Calculated properties

| Crystal | Case | Method | (0/1-) level relative to the valence band maximum [eV] | (0/1-) level's depth below the conduction band minimum [eV] |
|---|---|---|---|---|
| dehydroxylated pyrophyllite (Al2Si4O11) | interstitial Al | r2SCAN+rVV10 with HSE06 band edges | 5.40 | 0.71 |